DFT results

gas-phase reaction AlH2(iPr) → AlH3 + propene
functional: PBE0-D3(BJ)
remark: the same calculation in ωB97M-V missed its lab check; the saddle lies below the separated products
Δ‡H at 298 K (one step): 104.7 kJ/mol
one-step activation entropy at 298 K and 1 bar: -15 J/(mol K)